At the PBE level, InAlS₃ (R3c, #161) shows a ΔEf of -0.76 eV per atom. At the PET-OMat-S (machine-learned potential) level, InGa2N3 (Cmc21) shows a ΔEf of -0.32 eV per atom. According to PET-OMat-S (machine-learned potential), Y₃TlZnAs₃P (R3m, #160) has a ΔEf of -0.78 eV per atom. At the PET-MAD-S 1.6 (machine-learned potential) level, Ga₅AlP₃As₃ (Pm, #6) shows a ΔEf of -0.50 eV per atom. At the PBE level, TiTaV₂O₈ (P2/m, #10) shows a ΔEf of -2.68 eV per atom. According to PBE, PtCu₂ (Immm, #71) has a ΔEf of -0.13 eV per atom. According to PBEsol, PtNiCuAl₂ (P3m1, #156) has a ΔEf of -0.52 eV per atom. According to PBE+D3(BJ), HfSeTe (P3m1, #156) has a ΔEf of -1.07 eV per atom. At the MACE-MPA-0 (machine-learned potential) level, double perovskite NaBa₂ReO₆ shows a ΔEf of -2.42 eV per atom. At the PW91 level, rutile-type silica (remark: doubtful: it includes the strain energy of another functional's geometry) shows a ΔEf of -2.59 eV per atom. In the lab, it shows a formation enthalpy of -874.4 kJ/mol, or -3.0207 eV/atom (stishovite, 298 K). At the PBE level, NaSn₂ (Fmmm, #69) (remark: doubtful: it includes the strain energy of another functional's geometry) shows a ΔEf of -0.08 eV per atom. As measured, NaSn2 (phase not stated) has a formation enthalpy of -20 kcal/mol (298 K). According to r2SCAN, B1 lanthanum phosphide (remark: doubtful: it includes the strain energy of another functional's geometry) has a ΔEf of -1.82 eV per atom. In the lab, it shows a formation enthalpy of -72.2 kcal/mol, or -1.57 eV/atom (NaCl type). At the PBEsol level, W₃Mo₃B₂P₂ (Amm2, #38) shows a ΔEf of -0.31 eV per atom. According to r2SCAN, an atomically thin sheet of ScGe₂SbSe₅ (P3m1, #156) (1 layer) (remark: doubtful: it includes the strain energy of another functional's geometry) has a ΔEf of -0.65 eV per atom. At the PBEsol level, beta-cesium chloride shows a ΔEf of -2.03 eV per atom. In the lab, CsCl (Pm-3m) shows a formation enthalpy of -443.04 kJ/mol (298 K). At the LDA level, La₂ScAlO₆ (R3̄, #148) shows a ΔEf of -3.85 eV per atom. According to rev-vdW-DF2, Ge₂Sc₂S₅ (P3̄m1, #164) has a ΔEf of -1.26 eV per atom. According to PBE, Hf₂TiSiO₈ (I4̄m2, #119) has a ΔEf of -3.21 eV per atom. According to PBEsol, YCu2Ge2 (I4/mmm) has a ΔEf of -0.57 eV per atom. At the MS2 level, RbKAl₂F₈ (Cmmm, #65) (remark: doubtful: it includes the strain energy of another functional's geometry) shows a ΔEf of -3.27 eV per atom. According to PBE+D3(BJ), AlN (Fm-3m) (remark: doubtful: it includes the strain energy of another functional's geometry) has a ΔEf of -1.34 eV per atom. Experiment gives AlN (P63mc) a formation enthalpy of -76.1 kcal/mol, or -1.65 eV/atom (298 K, dissociation pressure). At the SevenNet-0 (machine-learned potential) level, AgPd3Zn4 (R-3m) shows a ΔEf of -0.38 eV per atom. According to PBE, β-tin nitride (remark: doubtful: it includes the strain energy of another functional's geometry) has a ΔEf of 0.32 eV per atom. According to PBE+D3(BJ), an atomically thin sheet of CuAlI₄ (C2/m, #12) (1 layer) has a ΔEf of -0.60 eV per atom. According to PBEsol, Ba₄Si₇Ge (C2, #5) has a ΔEf of -0.40 eV per atom. According to PET-OMat-S (machine-learned potential), Ti₂CoNiSi₂ (Pmn2₁, #31) has a ΔEf of -0.82 eV per atom. According to PBE, GeSiN₂O (Cm, #8) (remark: doubtful: it includes the strain energy of another functional's geometry) has a ΔEf of -1.00 eV per atom. At the MACE-MPA-0 (machine-learned potential) level, SnGe₂SeTe₂ (Cm, #8) shows a ΔEf of -0.20 eV per atom. According to SevenNet-l3i5 (machine-learned potential), marcasite FeS2 (Pnnm) has a ΔEf of -0.54 eV per atom. In the lab, it shows a formation enthalpy of -169.5 kJ/mol, or -0.5856 eV/atom (marcasite, 298 K). At the PBE level, Ta₂NbC₃ (P3̄m1, #164) (remark: doubtful: it includes the strain energy of another functional's geometry) shows a ΔEf of -0.67 eV per atom. According to PET-OMAD-S (machine-learned potential), CdHg₂Te₃ (P3m1, #156) has a ΔEf of -0.21 eV per atom. At the PET-OMAD-S+D3(BJ) (machine-learned potential) level, Ga₅P₂As₃ (Imm2, #44) shows a ΔEf of -0.31 eV per atom.